DFT results

W(110) on ZrO2(101) (tetragonal zirconia structure) was studied in r²SCAN+rVV10 with HSE06 band edges, where its ΦBn equals 1.67 eV.